PET-OMat-S (machine-learned potential) run on monoclinic PdSi4Ti2Zr (Pm), substitutional Co impurity at the Pd site (Co_Pd), 1 of 4 replaced finished: ΔE_sub = 0.17 eV